r²SCAN+rVV10 with HSE06 band edges run on As₂SO₆(001) (P2₁2₁2) on a SnO₂(101) (P4₂/mnm) substrate finished: valence band offset (As₂SO₆ relative to SnO₂) = 1.02 eV, conduction band offset (As₂SO₆ relative to SnO₂) = 3.89 eV
HSE06 run on I-42d CuGaSe2(110) on F-43m BeTe(110) finished: valence band offset (CuGaSe₂ relative to BeTe) = -0.24 eV